Calculated properties

Formula	Case	Method	Remark	Result
SiO2(101) (α-cristobalite, 4.9 single silanols/nm²)	band of the umbrella of CH3 bonded to two Al (one mode per cell) at the reacting site after the step O-SiMe3* + Al2Me6 → O-Al2Me5* + SiMe4 (earlier: SiMe3(NMe2) binds at O-H and loses NMe2 as HNMe2), 1.6 nm² surface cell	GGA-PBEsol	not checked against measurements; the product may have lower forms; rough, from few k-points	sum of the two in-plane components of the infrared intensity per cell 52 km/mol
(0001) face of beta-Si3N4 carrying 6.0 NH2 sites and 6.0 NH sites per nm²	band of the rock of NH2 bonded to Si (one mode per cell) at the reacting site before the step N-HfCl3* + N2H4 → N-HfCl2(NHNH2)* + HCl (earlier: HfCl4 binds at N-H and loses Cl as HCl), 1.5 nm² surface cell	GGA-PBEsol	not checked against measurements; less sure, as it couples to atoms that were held	IR intensity per cell with the field normal to the surface 59 km/mol
clean Si(001)-2×1	band of the Si-H stretch of SiH bonded to C and two Cl (one mode per cell) at the reacting site after the step SiH2Cl2(g) → SiHCl2* + H* (at the two atoms of one dimer (bare Si and bare C)), 2.4 nm² cell	GGA-PBEsol	not checked against measurements; the product may have lower forms	IR intensity per cell with the field normal to the surface 0.2 km/mol